At the r2SCAN+rVV10 level, a surface Zr atom (bonded to 6 O, and to C of the adsorbate; 1.3 Å below the adsorbate-free surface's top heavy atom; one of 3 alike) beside intact adsorbed MgCp2 on bare m-ZrO2(-111) surface (adsorbed at an areal density of 0.75/nm²) (remark: partly dissociated, with a bond stretched by over 18%) shows a shortest Zr-O bond distance of 2.08 Å, a longest Zr-O bond distance of 2.27 Å and a bond length between surface Zr and adsorbate C of 2.61 Å.